DFT results

Within r2SCAN, a Zn atom (bonded to 4 O; 3.56 Å from the defect) at interstitial H (charge +1; as a hydroxyl; nearest metals Zn at 2.3 Å, Zn at 2.4 Å, Zn at 2.4 Å, Ga at 2.6 Å and Zn at 3.1 Å) in a-Ga-Zn-O (cation ratio Ga:Zn = 1:5) (remark: such values missed their lab check; a learned potential made the glass; includes a lasting rearrangement of the glass) is found to have a quadrupole coupling C_Q of ⁶⁷Zn of 23.4 MHz and a field-gradient asymmetry η of 0.53.

Within r2SCAN, a Zn atom (bonded to 4 O; 3.58 Å from the defect) at an O vacancy (charge 0; the missing O was bonded to 3 Ga; nearest metals Ga at 1.5 Å, Ga at 1.9 Å, Ga at 2.1 Å, Zn at 3.2 Å and Zn at 3.6 Å) in a-Ga-Zn-O (cation ratio Ga:Zn = 1:1) (remark: such values missed their lab check; a learned potential made the glass; includes a lasting rearrangement of the glass) is found to have a quadrupole coupling C_Q of ⁶⁷Zn of 22.4 MHz and a field-gradient asymmetry η of 0.38.